FeCo (space group R-3m, no. 166); PBE; magnetization M 2.04 μB per atom; vs experimental value: FeCo (phase not stated): saturation moment per atom 2.4 μB (293 K)
RuCo2Si (space group Fm-3m, no. 225); PBE; magnetization M 1.01 μB per atom
VHfO4 (space group Pmc21, no. 26), +1% strain applied along the [001] axis; PBEsol; magnetization M 0.16 μB per atom
Zn7Ni2CdO10 (space group P3m1, no. 156); r2SCAN; magnetization M 0.00 μB per atom
MnNb2B2 (space group P4/mbm, no. 127); PBEsol; magnetization M 0.08 μB per atom
vanadium diselenide (VSe2) (space group P-3m1, no. 164), +2.25% (0001) biaxial strain; LDA; magnetization M 0.00 μB per atom
NiFe7B4 (space group Amm2, no. 38), P = 2.5 GPa; optB86b-vdW; magnetization M 1.06 μB per atom
Mn4Li12SO11 (space group Amm2, no. 38), +3% (010) biaxial strain; PBEsol (remark: not the ground state; doubtful: the k-mesh, or the interpolation on it, may be too coarse); magnetization M 0.56 μB per atom